First-principles data

[GW (G₀W₀@LDA)] MgSiN2 [P3m1]: calculated band gap = 2.88 eV; vs measured: MgSiN2 (Pna21): band gap = 5.6 eV (X-ray emission and absorption)
[GGA-PBEsol] orthorhombic PbTaNb2O6 [Amm2, #38]: calculated band gap = 0.00 eV
[HSE] tetragonal Zn2STe [P-4m2, #115]: calculated band gap = 1.96 eV; vs measured: ZnS0.5Te0.5 (alloy): band gap = 2.36 eV
[WC] ZrSi5N8 [Pm], -1.6% biaxial strain in the (100) plane: calculated band gap = 2.48 eV